Calculated properties

rhombohedral MnBi2Se2Te2 (R-3m, No. 166), 2D sheet, 2L / PW91 / largest spin moment on one atom: 4.457 μB
monoclinic ordered Cd0.5Zn0.5Cl2 (C2/m, No. 12) / HSE06@PBE / calculated band gap: 5.0 eV
Sb2Te2S, 2D sheet / PET-MAD-S 1.6 (machine-learned potential) / energy of mixing from Sb2Te3 and Sb2S3 as such sheets: 24.99 meV/atom
CdZn2SSe2 (P3m1), (11-20) surface, 10.1 Å film / HSE06 / calculated band gap: 2.8 eV
TaNbO3 (Cm) / revTPSS / calculated band gap: 0.0 eV
M'-yttrium tantalate (P2/c, No. 13), (010) facet, t_film = 10.8 Å / PBEsol / surface energy: 0.7 J/m2
WNb3S7Se (P3m1) / PBE+D3(BJ) / lattice constant a: 3.276 Å / lattice constant c: 24.13 Å
tetragonal WCu (P4/mmm, No. 123), (110) facet, t_film = 14.9 Å / PBE / work function: 4.4 eV